First-principles data

At the DFT-r2SCAN level, Ag self-diffusion along the Σ5 (210)[001] symmetric tilt grain boundary in fcc Ag (remark: this method missed its lab check) shows an activation energy for Ag vacancy migration along [001] of 0.34 eV and an E$_{m}$ of the Ag self-interstitial along [001] of 0.22 eV.